DFT results

With scalar-relativistic CCSD(T), we obtain for the Sc + Ti system (two neutral atoms in free space) (head-on approach along the lowest potential curve found, at the stated c.m. energy) (remark: not checked against measurements) a classical turning point at 1 eV of 1.761 Å, a classical turning point at 3 eV of 1.628 Å, a classical turning point at 10 eV of 1.425 Å, a classical turning point at 30 eV of 1.201 Å, a classical turning point at 100 eV of 0.930 Å and a classical turning point at 300 eV of 0.705 Å.
With ωB97X-D3(BJ), we obtain for the transition state of the gas-phase reaction RuO4 + Si(OH)(CH3)(OSiH3)2 → RuO3(OSi(CH3)(OSiH3)2)(OH) (singlet path; second reactant: a molecular model of a silanol beside a methyl; surface modeled: a low-k organosilicate) an imaginary frequency ν‡ (absolute value) of 968 cm-1 and a net charge of the first reactant fragment from Hirshfeld population analysis of 0.16 e.
Calculations on a Si atom (in C6H15O3Si; bonded to H and 3 O) of reacted Si(OEt)4 (split into C6H15O3Si (on Si) and C2H5O (on Si)) on bare Si(100), with buckled dimers (p(2×2)) (coverage 0.85 per nm²) with r2SCAN ΔSCF on r2SCAN+rVV10 geometries (remark: its lab check passed, but had no case like this; other products may be lower) yield a Si 2p3/2 core-electron binding energy (CEBE) from the adsorbate-free substrate's vacuum level on a scale anchored to one measured line of 108.19 eV, a ΔEB(Si 2p3/2) relative to the substrate line of 3.94 eV, an initial-state component of the Si 2p3/2 binding energy shift with respect to the substrate line of 2.05 eV and a ΔBE_final(Si 2p3/2) vs. substrate peak of 1.89 eV.
With r2SCAN+rVV10, we obtain for the reaction Si-O + NH3 → Si-NH2 + H-O of one molecule with one Si-O bond in SiO2 glass with six Si atoms per OH group (represented by Si36O75H6) (before the molecule arrives, at one 1.63 Å bond selected for its low-energy transition state, attacked Si coordinated to 4 O, leaving O to 2 Si at 138° to that bond) (remark: the glass is a bond-switching model) an attacked-Si Bader charge of 3.26 e and a Bader charge on the leaving O atom of -1.63 e.
Calculations on the N-Mg pair (N_O–Mg_Hf) in monoclinic HfO2 (charge +2, spin 1/2, on the O site with 3 Hf at a mean 2.08 Å, about C1 symmetry, nucleus: N with 2 O at 1.31 to 1.36 Å, 1 Mg at 2.03 Å and 1 Hf at 2.61 Å, part of the defect and with the most spin) with DD-PBE0 on HSE06 geometries yield a ¹⁴N isotropic hyperfine coupling constant of 27.3 MHz, a nitrogen-14 anisotropic hyperfine parameter (A∥ − a)/2 of 34.3 MHz, a ¹⁴N nuclear quadrupole coupling constant of 4.84 MHz and a local spin population from Voronoi analysis of 0.557 electrons.
With HSE06 + Boltzmann transport with a constant mean free path, we obtain for Zr4CuP (space group P4/mcc) (r2SCAN-relaxed structure) (remark: not checked against measurements) a transverse orbital magnetoresistance ratio averaged over three axes for field times mean free path of 100 T nm of 5.4 %, a transverse orbital magnetoresistance ratio averaged over three axes for field times mean free path of 1000 T nm of 110 %, an orbital LMR at B × MFP = 100 T nm (mean of three axes) of 2.3 % and an orbital LMR at B × MFP = 1000 T nm (mean of three axes) of 29 %.
With DFT-HSE06, we obtain for the vacancy-vacancy pair (V_Si–V_N) in β-Si3N4 (charge +1, spin 1, on the N site with 3 Si at a mean 1.73 Å, about C1 symmetry, nucleus: N with 3 Si at 1.73 to 1.75 Å, 2.61 Å from the atom with the most spin) a ¹⁴N isotropic hyperfine coupling constant of 5.30 MHz, a nitrogen-14 anisotropic hyperfine parameter (A∥ − a)/2 of 2.54 MHz, a ¹⁴N nuclear quadrupole coupling constant of -1.94 MHz, an electric field gradient asymmetry parameter of 0.15, a local spin population from Voronoi analysis of 0.088 electrons and a s-projected spin magnetization within the atom's PAW sphere of 0.005 electrons.
With DFT-PBEsol, we obtain for a ruthenium adatom on the (11-20) face of hcp ruthenium (non-reconstructed surface) (remark: not checked against measurements; uses lower magnetic states in which it wasn't relaxed; this ideal face wouldn't be stable in equilibrium) an E_f (relative to bulk) of 0.13 eV.
With CCSD(T)//ωB97X-D3(BJ), we obtain for the gas-phase ion-pair formation e⁻ + nPrCOOH → CH3CH2CH2CO2⁺ (as loosely held pieces) + H⁻ + e⁻ (parent molecule: butyric acid) (remark: not checked against measurements) a 0 K thermochemical threshold energy of 10.29 eV.
With r2SCAN on HSE06 geometries, we obtain for interstitial Ti in 4H-SiC (4H polytype, charge +3, spin 1/2, about Cs symmetry, nucleus: C with 4 Si at 1.84 to 1.89 Å, 3.92 Å from the atom with the most spin) (remark: a mean over unlike nuclei or directions; in a test radical the isotropic part was over 25% off the all-electron value) a ¹³C isotropic hyperfine parameter a_iso of 12.4 MHz and a ¹³C anisotropic hyperfine parameter b (A∥ = a + 2b) of 1.35 MHz.
With RPBE on r2SCAN+rVV10 geometries, we obtain for single Zn atom on free-standing graphene with a six-atom vacancy (one ring removed) whose 6 edge atoms are each terminated by one H (remark: not checked against measurements) a penetration barrier through the sheet from the landing site of 2.10 eV.
Calculations on gas-phase ion-pair production with cation rearrangement (e⁻ + CF3SO3H → CF3SO3⁺ + H⁻ + e⁻) (parent molecule: trifluoromethanesulfonic acid) with B2GP-PLYP-D3(BJ)//ωB97X-D3(BJ) (remark: not checked against measurements) yield a 0 K thermochemical threshold energy of 12.53 eV.
With DFT-r2SCAN, we obtain for the Si vacancy in zinc-blende Si0.5Ge0.5 (alloy with ordered site occupancy, spin-only moment 2 μ_B at charge state -2, 1 μ_B at charge state -3) (remark: the spin is unsure; one charge would lose its carrier to a band; this method missed its lab check) a (3-/2-) level relative to the valence band maximum of 0.89 eV and a (3-/2-) level's depth below the conduction band minimum of -0.12 eV.
Calculations on an O atom (neighbours Zn at 1.89 Å (which has 4 O), In at 2.18 Å (5 O), In at 2.20 Å (5 O), In at 2.24 Å (6 O); 2.63 Å from the defect) at interstitial H (charge -1; as H on metal; nearest metals In at 1.8 Å, In at 2.3 Å, Ga at 3.2 Å, Zn at 3.5 Å and Ga at 3.5 Å) in a-InGaZnO4 (low density, 5.53 g/cc) with HSE06 on r2SCAN geometries (remark: such values missed their lab check; a learned potential made the glass; usually not the lowest form at this charge) yield an oxygen-17 quadrupolar coupling C_Q of 1.06 MHz and a quadrupolar asymmetry parameter ηQ of 0.55.
With r2SCAN-D4/SMD//B3LYP-D4, we obtain for Si–N bond cleavage in Si(NH2)3-N(SiH3)2 (a silicon nitride cluster model) by HF2⁻ with NH4⁺ in aqueous solution (1 M pre-complexed etchant, +3 explicit H2O, associative route) (remark: this method missed its lab check) an Int3 adduct free energy vs. free reactants (25 °C) of -62.0 kJ mol⁻¹, a ΔG(TS4) vs. separated reactants (Si-N breaks, H transfer, 25 °C) of 15.3 kJ mol⁻¹ and a Gibbs free energy of the product complex relative to the separated reactants at 25 °C of -80.0 kJ mol⁻¹.
With HSE06-D3(BJ)//r2SCAN+rVV10, we obtain for H2O adsorbed on a full inhibitor layer of acetylacetone (enol) (bound by Hacac + OH* → C5H7O2* + H2O; 3.6 per nm²) on amorphous Al2O3 with 7.2×10¹⁴ OH/cm² (supercell area of 1.11 nm²) (remark: r2SCAN+rVV10 missed its lab check on layers' densities and losses; one patch of a glass that a learned potential made; the slab has a lower form) a molecular adsorption energy (negative if bound) of -0.79 eV.